{"formula": "Co₂VY₂", "sg": "No. 71", "xc": "DFT-PBEsol", "heat of formation [eV per atom]": -0.16}
{"formula": "ZrAuP₂", "sg": "No. 129", "xc": "SCAN", "remark": "doubtful: it includes the strain energy of another functional's geometry", "heat of formation [eV per atom]": -0.63}
{"formula": "Co₄TiGe₃", "sg": "No. 139", "xc": "DFT-PBEsol", "heat of formation [eV per atom]": -0.32}
{"formula": "Mg2Cu2PAs", "sg": "P-6m2", "xc": "rSCAN", "heat of formation [eV per atom]": -0.40}
{"formula": "MoAl5", "sg": "R32", "xc": "DFT-PBEsol", "heat of formation [eV per atom]": -0.24}
{"formula": "PtCo₂Fe₉", "sg": "No. 123", "xc": "SevenNet-0 (machine-learned potential)", "remark": "doubtful: it relaxed to a cell whose proportions differ from the given one's by over 8%", "heat of formation [eV per atom]": -0.13}
{"formula": "TaAgLi₂SeS₃", "sg": "No. 8", "case": "Cm atomic arrangement with 50% mixed pairs", "xc": "DFT-r2SCAN", "remark": "doubtful: it includes the strain energy of another functional's geometry", "heat of formation [eV per atom]": -0.86}
{"formula": "BiSeI", "sg": "P21/m", "xc": "LAK", "remark": "doubtful: it includes the strain energy of another functional's geometry", "heat of formation [eV per atom]": -0.52, "observed": "BiSeI (Pnma): formation enthalpy = -27.2 kcal/mol (vapour pressure measurement)"}
{"formula": "KAuS2", "sg": "Cmcm", "xc": "DFT (LDA)", "remark": "doubtful: it includes the strain energy of another functional's geometry", "heat of formation [eV per atom]": -0.60}
{"formula": "PtCo₃V₂", "sg": "No. 5", "xc": "PET-OMat-S (machine-learned potential)", "heat of formation [eV per atom]": -0.19}
{"formula": "CuAuO", "sg": "No. 11", "xc": "DFT-r2SCAN", "heat of formation [eV per atom]": -0.25}
{"formula": "CuInSb", "sg": "I4mm", "xc": "r2SCAN+SOC", "remark": "doubtful: it includes the strain energy of another functional's geometry", "heat of formation [eV per atom]": 0.21}
{"formula": "VN", "sg": "No. 139", "xc": "MACE-MPA-0 (machine-learned potential)", "heat of formation [eV per atom]": -1.04, "observed": "VN (Fm-3m): formation enthalpy = -217.2 kJ/mol (298 K)"}
{"formula": "CoLu", "sg": "No. 221", "xc": "MS-PBEl", "heat of formation [eV per atom]": -0.29}
{"formula": "CaPb₂NAs", "sg": "No. 123", "xc": "RPA@r2SCAN", "heat of formation [eV per atom]": -0.05}
{"formula": "Cd₂SnS₂Se", "sg": "No. 107", "xc": "vdW-DF3-opt2", "remark": "doubtful: it includes the strain energy of another functional's geometry", "heat of formation [eV per atom]": -0.55}
{"formula": "Ni₂RuCdC", "sg": "No. 123", "xc": "DFT-PBEsol", "heat of formation [eV per atom]": 0.03}
{"formula": "CuSrTeF", "sg": "No. 129", "xc": "SevenNet-0 (machine-learned potential)", "heat of formation [eV per atom]": -1.93}
{"formula": "ScNdAs", "sg": "No. 139", "xc": "DFT-r2SCAN", "remark": "doubtful: the cell isn't fully relaxed", "heat of formation [eV per atom]": -1.24}
{"formula": "Hf₂InYO₇", "sg": "No. 74", "xc": "DFT-HSE06", "heat of formation [eV per atom]": -3.08}
{"formula": "Ga₃Y", "sg": "No. 221", "xc": "MACE-MPA-0 (machine-learned potential)", "heat of formation [eV per atom]": -0.55}
{"formula": "ZrCu4Zn", "sg": "F-43m", "xc": "SCAN", "remark": "doubtful: it includes the strain energy of another functional's geometry", "heat of formation [eV per atom]": -0.20}
{"formula": "K3ScH2F4", "sg": "C2/m", "xc": "PET-MAD-S 1.6 (machine-learned potential)", "heat of formation [eV per atom]": -2.52}
{"formula": "AgMg₂Br₅", "sg": "No. 63", "xc": "PET-MAD-S 1.6 (machine-learned potential)", "heat of formation [eV per atom]": -1.41}